Computed values

Calculations on H at an interstitial site complexed with a substitutional Mg impurity at the Al site in α-aluminum oxide (R-3c) (charge 0, C1 symmetry, local vibrational mode: the 3rd highest of 3, a bend or wag of H across its bond to O) with DFT (r2SCAN) yield a share of the mode's kinetic energy (on the defect's H) of 0.81, a share of the mode's kinetic energy (on an O 1.00 Å from the defect's H) of 0.08 and an angle of the motion from the c axis (for the defect's H) of 68 degrees.

Calculations on the reaction N-H* + Si2H6 → N-SiH3* + SiH4 on amorphous Si3N4 with 4.3 NH2 and 4.3 NH per nm² (1.16 nm² cell, gas at 10 Pa) with transition-state theory on r2SCAN+rVV10 (remark: this method missed its lab check on sticking probabilities; a lower path may exist; its edge-sharing tetrahedra may be unusually reactive; one patch of a glass that a learned potential made; the slab has a lower form; with estimated vibrations) yield a Arrhenius activation energy of the reaction from the adsorbed state (250 °C) of 1.35 eV, a log10 of the prefactor of the reaction from the adsorbed state in s⁻¹ (250 °C) of 12.7, a log10 of the rate constant of the reaction from the adsorbed state in s⁻¹ (250 °C) of -0.3, a log10 of the reverse rate constant in s⁻¹ (250 °C) of -5.1 and a log10 of the reaction probability per collision (250 °C) of -12.5.

Calculations on the reaction tmm* + O* → CH2C(CH)CH2* + OH* on Ru(10-15) (tmm: trimethylenemethane) with rev-vdW-DF2 (remark: this method missed its lab check) yield an activation barrier from the separately adsorbed reactants of 1.63 eV.

With hybrid DFT (HSE06), we obtain for K adatom defect on a suspended 1T-SnS2 monolayer (remark: depends on the cell's size; such values missed their lab check) a transition level above valence band (0/-1) of 2.75 eV, a transition level below conduction band (0/-1) of -0.22 eV and a transition level relative to the vacuum level (0/-1) of -4.70 eV.

Calculations on an O atom (bonded to 3 Al at 1.74 to 1.90 Å; 2.5 Å from the defect's centre; 5.1 Å into the amorphous Al2O3 from the interface) at an O vacancy (charge 0; 5.1 Å into the amorphous Al2O3 from the interface) in a stack of a-Al2O3 on a-InGaZnO4 with hybrid DFT (HSE06) (remark: one small model of the interface) yield an intrinsic-atomic-orbital (IAO) charge of O (ground state) of -0.90 e.

Calculations on the reaction Ir(acac)* + Hacac(g) → Ir(acac)2* + 0.5 H2(g) at the added Ir atom (originally bonded to 3 Ir) on Ir(111) with a single adatom (1.59 nm² cell) with RPBE//r2SCAN+rVV10 (remark: not checked against measurements) yield a reaction energy of the ligand's uptake of 1.67 eV.

With hybrid DFT (HSE06), we obtain for wurtzite Al0.75Sc0.25N with substitutional Si (2.08% of cations) and substitutional C (2.08% of anions) (stress-free, one quasi-random Al35Sc12SiCN47 cell, single domain) (remark: not checked against measurements) a piezoelectric constant e33 of 2.34 C/m², a piezoelectric constant e31 of -0.73 C/m², a piezoelectric constant e15 of -0.26 C/m² and a piezoelectric constant e31,f of a clamped film of -1.97 C/m².

Calculations on a Zn atom (bonded to 4 O; 2.78 Å from the defect) at interstitial H (charge +1; as a hydroxyl; nearest metals In at 2.7 Å, Zn at 2.8 Å, In at 2.8 Å, In at 3.1 Å and In at 3.1 Å) in InGaZnO4 quenched into the amorphous state at 270 K ps⁻¹ with DFT (r2SCAN) (remark: not checked against measurements; a learned potential made the glass; includes a lasting rearrangement of the glass; without the cell's charged background, about 0.2 eV higher per unit of positive charge; with the core hole its sign may differ) yield an initial-state Zn 1s binding-energy shift (relative to its element's mean in the defect-free film) of 0.24 eV and an initial-state Zn 1s binding-energy shift (relative to the same atom without the defect) of 0.24 eV.

With scalar-relativistic CCSD(T), we obtain for an isolated neutral Be–I atom pair (lowest electronic state found, relative to the separate atoms) (remark: not checked against measurements) an interaction energy (0.125 Å apart) of 9673.7 eV, an interaction energy (0.15 Å apart) of 7067.6 eV, an interaction energy (0.2 Å apart) of 4174.0 eV, an interaction energy (0.25 Å apart) of 2632.9 eV, an interaction energy (0.35 Å apart) of 1206.8 eV and an interaction energy (0.4 Å apart) of 873.0 eV.

Calculations on C in an interstitial site at the commensurate RuAl(110)/TiN(111) interface with N termination on the TiN side (one solute atom per 1.64 nm², matched at 13:21 surface cells, rotated by 11.3°, TiN strained by 1.7% and -1.2%) with DFT-PBEsol (remark: not checked against measurements; an idealized interface, with no sites tried inside the TiN) yield a segregation energy from an interstitial site in bulk RuAl (negative if bound) (most stable site) of -0.33 eV.

With r2SCAN+rVV10, we obtain for the antipolar Pbca phase of Hf0.5Zr0.5O2 with uncompensated oxygen vacancies at 1.56% of the oxygen sites (clamped to the polar phase's (001) plane at -2% biaxial strain, in its own lowest orientation, one quasi-random Hf16Zr16O63 cell) (remark: not checked against measurements) a shortest edge of the pseudocubic cell of 4.939 Å, a middle edge of the pseudocubic cell of 5.144 Å and a longest edge of the pseudocubic cell of 5.242 Å.

With DFT-PBEsol, we obtain for Rh on Si's site paired with one Si vacancy in Rh2Si (Pnma) (remark: the same calculation in r2SCAN missed its lab check on diffusion in compounds; a lower path may exist) a migration barrier (along a) of 2.72 eV, an activation energy of diffusion, formation plus migration (along a, stoichiometric crystal at 300 °C) of 5.87 eV, a migration barrier counted from the lowest metastable state on its path (along a) of 2.63 eV, a migration barrier (along b) of 2.57 eV, an activation energy of diffusion, formation plus migration (along b, stoichiometric crystal at 300 °C) of 5.72 eV and a migration barrier (along c) of 3.01 eV.